Simulation summary

Crystal	System	Functional	Remark	EB(Al 2p3/2) − EB(substrate Al 2p3/2) [eV]	Initial-state part of BE(Al 2p3/2) − BE(substrate Al 2p3/2) [eV]	Relaxation contribution to the Al 2p3/2 chemical shift with respect to the substrate peak [eV]
amorphous Al2O3 with 7.2 OH per nm²	surface Al atom (bonded to 3 O, and to N of the adsorbate; 0.7 Å below the adsorbate-free surface's top heavy atom) beside intact adsorbed NH, coverage 0.90 per nm²	r²SCAN ΔSCF on r²SCAN+rVV10 geometries	one small patch, and a learned potential made the glass; the surface is metastable, as it has a lower form; at best metastable, as a reacted form is lower; a bond of the surface opens	0.04	-0.42	0.46